Within DD-PBE0 on HSE06 geometries, interstitial Co in monoclinic HfO2 in P21/c (charge +1, spin 1, about Ci symmetry, nucleus: O with 4 Hf at 2.16 to 2.26 Å, 3.1 Å from the atom with the most spin, mean of 2 alike) is found to have a ¹⁷O A_iso of 0.59 MHz, a ¹⁷O anisotropic HFCC A_aniso (A∥ = A_iso + 2A_aniso) of -0.28 MHz, a ¹⁷O quadrupole coupling constant of -0.58 MHz and a spin density integrated over the atom's Voronoi cell of -0.003 electrons.
Within DD-PBE0 on HSE06 geometries, a copper-on-titanium substitution in anatase (titanium(IV) oxide) (charge +1, spin 2, about Cs symmetry, nucleus: O with 2 Ti at 1.92 Å and 1 Cu at 1.96 Å, 1.96 Å from the atom with the most spin) (remark: a lower, rearranged state exists) is found to have a ¹⁷O A_iso of -12.6 MHz, a ¹⁷O anisotropic HFCC A_aniso (A∥ = A_iso + 2A_aniso) of -9.33 MHz and a spin density integrated over the atom's Voronoi cell of 0.225 electrons.
A scandium-on-silicon substitution in quartz (silicon(IV) oxide) in P3₂21 (charge +1, spin 1, about C1 symmetry, nucleus: O with 1 Si at 1.60 Å and 1 Sc at 1.90 Å, 2.75 Å from the atom with the most spin) was studied in r²SCAN on HSE06 geometries (remark: a lower, rearranged state exists; in a test radical the isotropic part was over 25% off the all-electron value), where its ¹⁷O A_iso equals -13.2 MHz and its ¹⁷O anisotropic HFCC A_aniso (A∥ = A_iso + 2A_aniso) equals -4.01 MHz.
Within r²SCAN on HSE06 geometries, Zn on Si's site in Si2N2O in Cmc21 (charge -1, spin 1/2, about C1 symmetry, nucleus: O with 2 Si at 1.62 to 1.63 Å, 2.71 Å from the atom with the most spin) (remark: in a test radical the isotropic part was over 25% off the all-electron value) is found to have a ¹⁷O A_iso of -4.97 MHz and a ¹⁷O anisotropic HFCC A_aniso (A∥ = A_iso + 2A_aniso) of -4.58 MHz.